HSE predicts that La2PuB6C3 [R-3m] (remark: not the ground state) has a magnetic moment of 0.41 μB/atom.
r²SCAN gives ordered Zn0.375Cd0.625S [Pm] a mh* (harmonic average over directions) of 0.450 m_0 and an excess enthalpy over a mechanical mixture of R3m CdS and R3m ZnS of 17.73 meV atom⁻¹.
r2SCAN+SOC predicts that a (11-20) slab of HfZr2TiN4 [P3m1] (6.2 Å thin film) has a work function of 3.82 eV.
LDA predicts that Pb at the Bi position (6-fold site) in pilsenite (Bi4Te3) [R-3m] (substituted fraction x = 1/16) (remark: doubtful: it includes the strain energy of another functional's geometry) has a substitution energy of -0.23 eV.
LDA gives Br substituting for Te in Y10In3Te3 [P-62m] (1 in 6) a density of states N(E) averaged over approximately EF ± 0.4 eV of 0.842 states/eV per atom.
HSE06+D3 gives Ti2SnPtSe8 [C2/m] a computed VBM–CBM gap of 0.62 eV.
HSE gives W2Cr4GeSi [P4/mmm] a density of states N(E) averaged over approximately EF ± 0.4 eV of 0.374 states/eV per atom, a degree of spin polarisation around EF of -19.44 % and a max. atomic spin moment ms of 1.679 μB.
r²SCAN predicts that the (110) surface of MgRuCoGe [F-43m] (6.3 Å film) (remark: doubtful: the cells may be in different spin or electronic states, so their differences needn't come from the stated change) has a work function of 4.14 eV.
v2-sregTM gives Co2PtCu4 [P1] a computed VBM–CBM gap of 0.00 eV.
PET-MAD-S 1.6 (machine-learned potential) predicts that a neutral Nb-on-Al antisite (site 3 of 6) in Ta2NbNi3Al6 [Cm] (36-atom cell, from the pure elements) has a formation enthalpy of -0.17 eV.
HSE gives a neutral Y interstitial in YIrZn [P31m] (27-atom host supercell, chemical potentials taken from the elemental phases) (remark: doubtful: it includes the strain energy of another functional's geometry) a formation enthalpy of 2.54 eV.
r²SCAN predicts that Na at the Cd position in cadmium silicon diphosphide chalcopyrite (substituted fraction x = 1/8) has a unit-cell parameter a of 5.738 Å, a c-axis lattice parameter of 10.41 Å, a mean distance between the dopant and its 4 nearest neighbours of 2.667 Å and a lattice volume change on a per-atom basis of 0.851 %.
r2SCAN+SOC gives a neutral interstitial C atom in Pt3Au2 [P-3m1] (35 atoms per supercell) a density of states N(E) averaged over approximately EF ± 0.4 eV of 0.672 states/eV per atom.
r²SCAN predicts that Sc4FeGa3 [P4/mmm] has a unit-cell parameter a of 3.236 Å, a c-axis lattice parameter of 13.50 Å, a density of 5.226 g/cc, a mean nearest-neighbour (NN) spacing of 2.821 Å and a mean bond length at the Ga site for 14-fold coordination of 3.067 Å.
GGA-PBEsol gives Ca at the Sr position in Sr2Pd4InAs3 [C222] (substituted fraction x = 1/6) a density of states N(E) averaged over approximately EF ± 0.4 eV of 0.527 states/eV per atom.
HISS predicts that elpasolite-type K2LiFeF6 [Fm-3m] has a computed largest eigenvalue gap in the neighborhood of the Fermi level of 6.303 eV, a computed electronic gap between occupied and empty levels of 6.303 eV and a max. atomic spin moment ms of 4.312 μB.